{"compound": "MgAgAs-type LuAuSn", "system": "-1.6% [001] uniaxial strain", "method": "PW91", "electronic density of states near the Fermi level (within about 0.2 eV) [states/eV per atom]": 0.077}
{"compound": "B2AsSb", "space_group": "P-4m2, No. 115", "method": "DFT (PBEsol)", "harmonic mean of the directional hole effective masses [m_0]": 0.220}
{"compound": "cubic perovskite PbSnO3", "space_group": "Pm-3m", "method": "GLLB-SC", "harmonic mean of the directional hole effective masses [m_0]": 1.095}
{"compound": "zirconium digermanide (ZrGe2)", "space_group": "Cmcm, No. 63", "system": "+1.2% [100] uniaxial strain", "method": "DFT (PBE)", "electronic density of states near the Fermi level (within about 0.2 eV) [states/eV per atom]": 0.258}